DFT results

β-titanium(III) chloride
functional: rev-vdW-DF2
remark: has imaginary modes; open d shells are described poorly without a U
shortest Cl-Cl distance: 3.371 Å
shortest Cl-Ti distance: 2.405 Å
shortest Ti-Ti distance: 2.826 Å